In2GaV3C3Ge3, two-dimensional structure by MACE-MPA-0 (machine-learned potential) (remark: doubtful: the cell and its end members may not have kept one structure) → ΔE_mix vs. isostructural 2D InVCGe and 2D GaVCGe -14.78 meV per atom